γ-molybdenum monocarbide [P-6m2, #187] by WC => near-Fermi-level density of states (DOS, window half-width ≈ 0.4 eV) 0.226 states/eV per atom
hexagonal Sr-Pt-Zn compound SrPtZn [P-6m2, #187] by r²SCAN+rVV10 => near-Fermi-level density of states (DOS, window half-width ≈ 0.2 eV) 0.342 states/eV per atom, average vF 7.458 10⁵ m/s
rhombohedral Sn3TeSe8 [R-3m, #166] by rVV10 => V/N 28 Å³/atom
monoclinic AgAuN2O6 [P2, #3] by SCAN+rVV10 (remark: doubtful: it relaxed to a cell whose proportions differ from the given one's by over 8%) => harmonic mean of the directional hole effective masses 2.683 m_0
ScZrIn [P63/mmc], (10-10) surface, 17.3 Å film by r²SCAN+D3(BJ)-ATM => work function Φ 3.6 eV
rhombohedral Na2Sc2Ti3SnO12 [R3, #146] by DFT (r2SCAN) => mass density 4.378 g/cc, mean distance to the closest neighbouring atom 1.975 angstrom, lattice parameter a 5.314 angstrom, unit-cell parameter c 27.46 angstrom, average distance between Ti and its 3 nearest neighbours 1.896 angstrom, average distance between Sn and its 3 nearest neighbours 2.002 angstrom
Ta2VC2 [R-3m], (11-20) surface, 9.2 Å film by DFT (r2SCAN) => work function Φ 3.5 eV
tetragonal manganese aluminum silicide MnAlSi [P4/nmm, #129] by DFT-PBEsol => shear sound speed (polycrystalline) 3.980 km s⁻¹, Debye temperature from elastic constants 553.7 K
tetragonal yttrium tin sulfide Y5SnS4 [I4/m, #87], sulfur-site bromine, 1-in-12 replacement by DFT (r2SCAN) => near-Fermi-level density of states (DOS, window half-width ≈ 0.4 eV) 0.391 states/eV per atom
Cd2Zn4STe5 [Cm] by MS0 (remark: doubtful: it includes the strain energy of another functional's geometry) => E_form -0.5 eV/atom
TlHF2, (100) film, about 9 Å thick (on the ordered crystal's own axes), with Cl for the outermost F by DFT-PBEsol => IP 7.2 eV
monoclinic ordered Ba0.5Ca0.5N2 [C2, #5], neutral calcium-on-barium antisite defect, 24-site supercell, all Δμ = 0 relative to the elemental phases by DFT-PBEsol => ΔEf 0.3 eV
SnLa2PbO6 [R3] by WC => computed band gap Eg 2.8 eV
SrCaAg2As2 [P-3m1], (11-20) surface, 8.9 Å film by DFT-PBEsol => IP 3.6 eV
orthorhombic magnesium cadmium zinc telluride MgCd4Zn2Te7 [Imm2, #44], neutral tellurium self-interstitial, periodic cell with 28 atoms by hybrid DFT (HSE06) => maximum host-atom displacement 1.458 angstrom
TiCu2 [Cmcm], (100) surface, 11.8 Å film by r²SCAN+D3(BJ)-ATM => γ_surf 2.6 J/m^2